Computed values

When a neutral Ca interstitial in CaS in R-3m (under +1.2% of biaxial strain in the (111) plane, 32-atom cell, Ca-rich) is calculated with PBEsol (remark: doubtful: it includes the strain energy of another functional's geometry), the E_f is 3.55 eV.